DFT results

When a neutral Pd vacancy (site 4 of 4) in TaPd9Ga2 (space group P4/mmm) (48-atom cell, from the pure elements) is calculated with PET-OMAD-S (machine-learned potential), the energy of formation is 1.98 eV.
We ran HSE06 on a neutral vacant S site (VS) (5-fold site) in Sr$_{2}$SiS$_{4}$ (space group Ama2) (supercell size: 28 atoms, reference: pure elements) and found that its energy of formation is 3.55 eV.
We ran HSE06 on a neutral Te vacancy (site 3 of 5) in Ti3Te5 (space group P-1) (32-atom cell, Te-rich) (remark: doubtful: it includes the strain energy of another functional's geometry) and found that its energy of formation is 2.94 eV.
We ran r2SCAN+D3(BJ) on neutral Cu in an interstitial position (Cu$_\text{i}$) in Bi$_{2}$Ba$_{4}$O (space group P2$_{1}$/m) (supercell size: 28 atoms, reference: pure elements) (remark: doubtful) and found that its energy of formation is 1.60 eV.
We ran MACE-MPA-0 (machine-learned potential) on neutral H in an interstitial position (H$_\text{i}$) in Si$_{6}$Ge$_{5}$Sn (space group P-4m2) (supercell size: 24 atoms, reference: pure elements) and found that its energy of formation is 0.85 eV.
When a neutral Pb interstitial (Pb$_\text{i}$) in Pb$_{6}$SSe$_{4}$Te (space group P1) (supercell size: 36 atoms, reference: pure elements) is calculated with LDA (remark: doubtful: it includes the strain energy of another functional's geometry), the energy of formation is 1.31 eV.
We ran PET-OMAD-S (machine-learned potential) on a neutral Zn interstitial (Zn$_\text{i}$) in Sn$_{3}$Al$_{2}$Zn$_{3}$N$_{8}$ (space group Pm) (supercell size: 32 atoms, reference: pure elements) and found that its energy of formation is 0.28 eV.
We ran PBEsol on a neutral vacant Cu site (VCu) in CuIrSc$_{2}$ (space group Fm-3m) (supercell size: 32 atoms, reference: pure elements) and found that its energy of formation is 0.55 eV.